Simulation summary

With LDA, we obtain for a (101) slab of Au2In (space group I4/mcm) (thickness t = 9.1 Å) a density of states within about 0.2 eV of the Fermi level of 0.341 states/eV per atom.
With GAM, we obtain for CSc5 (space group R-3m) a density of states within about 0.2 eV of the Fermi level of 1.444 states/eV per atom.
With r²SCAN, we obtain for AuCu3-type Sn3Yb (remark: doubtful) a density of states within about 0.2 eV of the Fermi level of 0.240 states/eV per atom and a mean Fermi velocity of 7.748 10⁵ m/s.
Calculations on a (100) slab of AuY (space group Cmcm) (thickness t = 11.1 Å) with TM yield a density of states within about 0.2 eV of the Fermi level of 0.827 states/eV per atom.
Calculations on a (10-10) slab of AgAu2SrZn2 (space group P-3m1) (thickness t = 15.4 Å) with r2SCAN+SOC yield a density of states within about 0.2 eV of the Fermi level of 0.345 states/eV per atom.
With SG4, we obtain for CGa2V6 (space group I4/mmm) a density of states within about 0.2 eV of the Fermi level of 0.842 states/eV per atom.
Calculations on a thin (110)-oriented layer of AlCuPt (about 8 Å thick, with nickel in place of the outermost copper) with LDA (remark: doubtful) yield a density of states within about 0.2 eV of the Fermi level of 0.606 states/eV per atom.
Calculations on the (110) surface of CrMoAs2 (space group Pmc21) (14.5 Å film) with r²SCAN (remark: doubtful) yield a density of states within about 0.2 eV of the Fermi level of 0.555 states/eV per atom, a spin polarisation near the Fermi level of 39.37 % and a largest spin moment on one atom of 2.699 μB.
Calculations on a (001) slab of Ag5Pd4 (space group I4/mmm) (thickness t = 7.9 Å) with GGA-PBEsol (remark: doubtful) yield a density of states within about 0.2 eV of the Fermi level of 0.635 states/eV per atom.
With LDA, we obtain for the (001) surface of CrB-type SrGe (space group Cmcm) (18.6 Å film) a density of states within about 0.2 eV of the Fermi level of 0.268 states/eV per atom.
Calculations on a (110) slab of CuSc2Se (space group Cmcm) (thickness t = 10.8 Å) with HISS yield a density of states within about 0.2 eV of the Fermi level of 0.442 states/eV per atom.
With LDA, we obtain for GaRh2SiY (space group P4/nmm) a density of states within about 0.2 eV of the Fermi level of 0.624 states/eV per atom.
Calculations on GaIn4Ti5 (space group P4/mmm) with MS-B86bl yield a density of states within about 0.2 eV of the Fermi level of 0.713 states/eV per atom.
Calculations on a (11-20) slab of InNi2PdSb (space group P3m1) (thickness t = 4.2 Å) with GGA-PBEsol (remark: doubtful) yield a density of states within about 0.2 eV of the Fermi level of 0.815 states/eV per atom.
With GGA-PBEsol, we obtain for a (111) slab of SbTi3 (space group Pm-3m) (thickness t = 9.5 Å) a density of states within about 0.2 eV of the Fermi level of 1.197 states/eV per atom.
With LDA, we obtain for a (110) slab of IrRh4 (space group I4/m) (thickness t = 12.7 Å) a density of states within about 0.2 eV of the Fermi level of 1.445 states/eV per atom.